Formula & Symmetry & System & Functional & Electron work function [eV] \\
\hline
ScRhCuAl(110) & F$\bar{4}$3m & 6.5 Å slab & SG4 & 3.94 \\
Y4Ag2InGa & R-3m & (11-20) surface, 12.8 Å film & BEEF-vdW & 3.74 \\